DFT results

Calculations on a pseudomorphic Mg film on the bare cubic TaN(100) surface with r2SCAN+rVV10 (remark: this method missed its lab check on wetting; depends on the slab's thickness, as the crystal is unstable; includes a change of the substrate itself; a soft, vacancy-free slab, unlike the real crystal) yield a formation energy per atom of monolayer 1 relative to the unstrained bulk metal (negative = wetting) of -0.50 eV, a layer-resolved formation energy per atom, ML 2, relative to unstrained bulk metal of 0.23 eV, a first-monolayer wetting energy per unit area relative to the bulk metal (negative = wetting) of -0.84 J/m2 and an energy released per atom on forming the first monolayer from free gas-phase atoms (positive if exothermic) of 2.32 eV.